Compound	Space group	Functional	Reaction energy for O₂ evolution [eV per molecule]	Mass loss as O₂ in the first decomposition step [%]
NaRa₂IO₆	#225	r2SCAN	3.15	9.2